Task: estimate the DFT-r2SCAN result for Ir₄Rh₅Ni (P4/mmm, #123).
Answer: D(E) averaged from about 0.2 eV below to about 0.2 eV above E_F 1.130 states/eV per atom, spin polarisation near the Fermi level -6.71 % and largest single-site spin moment (m_max) 0.853 μ_B

Q: What does DFT-HSE06 give for BaAuAgGe₂(100) (I4̄m2, #119) (4.6 Å thick)?
A: The D(E) averaged from about 0.2 eV below to about 0.2 eV above E_F is 0.571 states/eV per atom.

Q: What does DFT-PBEsol give for La₃Rh₂In₃(101̄0) (P6̄2m, #189) (6.6 Å thick) (remark: doubtful)?
A: The D(E) averaged from about 0.2 eV below to about 0.2 eV above E_F is 0.794 states/eV per atom.

Task: estimate the DFT (LDA) result for VO₂(100) (I4/m, #87) (10.0 Å thick).
Answer: D(E) averaged from about 0.2 eV below to about 0.2 eV above E_F 0.446 states/eV per atom, spin polarisation near the Fermi level 93.12 % and largest single-site spin moment (m_max) 1.169 μ_B

Task: estimate the SCAN+rVV10 result for LaPt₂Ge(100) (Cmcm, #63) (10.2 Å thick).
Answer: D(E) averaged from about 0.2 eV below to about 0.2 eV above E_F 0.508 states/eV per atom

Task: estimate the DFT-r2SCAN result for Zr₂Ir(101) (I4/mcm, #140) (10.6 Å thick).
Answer: D(E) averaged from about 0.2 eV below to about 0.2 eV above E_F 1.014 states/eV per atom

Task: estimate the DFT-PBEsol result for IrPdGe₂ (Pmn2₁, #31).
Answer: D(E) averaged from about 0.2 eV below to about 0.2 eV above E_F 0.183 states/eV per atom

Q: What does DFT-HSE06 give for Mo₂PtC(101̄0) (P3̄m1, #164) (10.0 Å thick)?
A: The D(E) averaged from about 0.2 eV below to about 0.2 eV above E_F is 0.471 states/eV per atom.

Task: estimate the MS0 result for Ta₃Cr (P4/mmm, #123).
Answer: D(E) averaged from about 0.2 eV below to about 0.2 eV above E_F 1.159 states/eV per atom and average electron speed at the Fermi level 4.402 10⁵ m/s

Task: estimate the HSE12s result for a slab cut parallel to the (101) plane of La₂PdGa₁₀ (film thickness ~13 Å, plane indexed on the ordered lattice, Ge replacing the outermost Ga atoms).
Answer: D(E) averaged from about 0.2 eV below to about 0.2 eV above E_F 0.265 states/eV per atom

Q: What does DFT-HSE06 give for Sc5Al3 (I4/mmm)?
A: The D(E) averaged from about 0.2 eV below to about 0.2 eV above E_F is 0.573 states/eV per atom.

Task: estimate the TASK result for the (010) surface of Sc6Sb3AsSe2 (C2/m) (17.7 Å film).
Answer: D(E) averaged from about 0.2 eV below to about 0.2 eV above E_F 0.367 states/eV per atom